Simulation summary

r2SCAN gives a (10-10)-oriented AlErFe<sub>2</sub> surface (P6<sub>3</sub>/mmc) a surface energy of 1.7 J/m².

r2SCAN+rVV10 predicts that a (10-14)-oriented HgMgTe<sub>2</sub> surface (R3m) has a surface energy of 0.4 J/m².

r2SCAN gives a (11-21)-oriented CaSSeZn surface (P3m1) (remark: may be polar) a surface energy of 0.4 J/m².

r2SCAN predicts that a (101)-oriented Ge<sub>6</sub>Pt<sub>4</sub>Y<sub>3</sub> surface (P2<sub>1</sub>/m) has a surface energy of 1.1 J/m².